With DFT-LDA, we obtain for Au(Ir) in intermetallic HfIrCu4 (space group F-43m) (on 1 of 4 sublattice sites) an energy of substitution of -0.3 eV.